DFT results

Within LDA, SnSe (tin(II) selenide) in P2_1/m (remark: doubtful) is found to have a highest zone-centre vibration of the computed cell of 168.9 cm⁻¹.
Within vdW-DF-C09, Ca3SeSi3 in Cmmm is found to have a highest zone-centre vibration of the computed cell of 601.7 cm⁻¹.
Within BEEF-vdW, Ca4SeSF4 in Cmmm is found to have a highest zone-centre vibration of the computed cell of 383.9 cm⁻¹.
KH2N in Cm was studied in r2SCAN, where its highest zone-centre vibration of the computed cell equals 3449 cm⁻¹.
Within HSE06+D3, HfCl2 (hafnium(II) chloride) in R3m is found to have a highest zone-centre vibration of the computed cell of 321.4 cm⁻¹.
Within HSE06, Ag2B2TeSe3 in C2 is found to have a highest zone-centre vibration of the computed cell of 597.9 cm⁻¹.
Within PET-OMat-S (machine-learned potential), Fe6Co3Si2Ge in C2/m is found to have a highest zone-centre vibration of the computed cell of 341.0 cm⁻¹ and an energy of mixing from Fe2CoGe and Fe2CoSi in the P4/mmm structure of 3.420 meV/atom.
Bi2Te3 (dibismuth tritelluride) in C2/m was studied in rVV10, where its highest zone-centre vibration of the computed cell equals 132.9 cm⁻¹.
MgCdSe2 in P-4m2 was studied in PBEsol, where its highest zone-centre vibration of the computed cell equals 285.8 cm⁻¹ and its energy of mixing from MgSe and CdSe in the F-43m structure equals 1.844 meV/atom.
KPS3 in Immm was studied in r2SCAN, where its highest zone-centre vibration of the computed cell equals 666.7 cm⁻¹.
Ag2AcScSe4 in P2/m was studied in r2SCAN, where its highest zone-centre vibration of the computed cell equals 219.4 cm⁻¹.
Within r2SCAN, Cs2Rb2AuI2Cl in P2/m is found to have a highest zone-centre vibration of the computed cell of 116.3 cm⁻¹ and an energy of mixing from Rb4AuI2Cl and Cs4AuI2Cl in the P2/m structure of 11.05 meV/atom.
Cs3AuBr2 in Immm was studied in PBEsol, where its highest zone-centre vibration of the computed cell equals 77.76 cm⁻¹.
Within SG4, SrMgO2 in I41/amd is found to have a highest zone-centre vibration of the computed cell of 478.1 cm⁻¹.
YZn2Al2 in Fmmm was studied in MACE-MPA-0 (machine-learned potential), where its highest zone-centre vibration of the computed cell equals 287.5 cm⁻¹.
TlO3Br in R3m was studied in PBEsol, where its highest zone-centre vibration of the computed cell equals 781.1 cm⁻¹.
Mg4SbAs7 in P1 was studied in r2SCAN, where its highest zone-centre vibration of the computed cell equals 310.9 cm⁻¹ and its energy of mixing from MgSb2 and MgAs2 in the Pna21 structure equals 9.815 meV/atom.
Cd3Zn2Se2S2Te in Imm2 was studied in HSE06, where its highest zone-centre vibration of the computed cell equals 308.2 cm⁻¹ and its energy of mixing from Cd3Zn2Se4Te and Cd3Zn2S4Te in the Imm2 structure equals -1.534 meV/atom.
Within PBEsol, cubic distrontium silicide is found to have a highest zone-centre vibration of the computed cell of 216.1 cm⁻¹.
Within r2SCAN, Ba4Pd4Te3Se in Imm2 is found to have a highest zone-centre vibration of the computed cell of 159.8 cm⁻¹ and an energy of mixing from BaPdTe and BaPdSe in the P63/mmc structure of 7.038 meV/atom.
MgBeO2 in Pmc2_1 was studied in r2SCAN, where its highest zone-centre vibration of the computed cell equals 840.8 cm⁻¹ and its energy of mixing from BeO and MgO in the P63mc structure equals 80.22 meV/atom.
Within PBEsol, InSe in Pnnm (remark: doubtful: it relaxed to a cell whose proportions differ from the given one's by over 8%) is found to have a highest zone-centre vibration of the computed cell of 224.1 cm⁻¹.
MgZnS2 in I-42d was studied in r2SCAN, where its highest zone-centre vibration of the computed cell equals 356.2 cm⁻¹.
Within rVV10, AsPO2F2 in P1 is found to have a highest zone-centre vibration of the computed cell of 831.0 cm⁻¹.